{"formula": "Ru(0001) with one hcp-bound O atom per four top-layer Ru atoms (2×2 periodicity)", "case": "surface Ru atom (bonded to O and 9 Ru, and to Br of the adsorbate; 1.1 Å below the adsorbate-free surface's top heavy atom; one of 3 alike) beside adsorbed atomic Br, adsorbed at a surface density of 0.99 × 10¹⁴ per cm²", "xc": "r2SCAN on r2SCAN+rVV10 geometries", "ground-state Bader charge of Ru [e]": 0.30, "Bader charge of Ru with the core hole (hole charge included) [e]": -0.02}
{"formula": "bare RuAl(110)", "case": "surface Ru atom (bonded to H, 6 Al and 4 Ru, and to C of the adsorbate; 0.1 Å above the adsorbate-free surface's top heavy atom; one of 2 alike) beside intact adsorbed Sn(NMe2)4, coverage 1.00 per nm²", "xc": "r2SCAN on r2SCAN+rVV10 geometries", "remark": "partly dissociated, with a bond stretched by over 18%; at best metastable, as a reacted form is lower", "ground-state Bader charge of Ru [e]": -1.61, "Bader charge of Ru with the core hole (hole charge included) [e]": -1.47}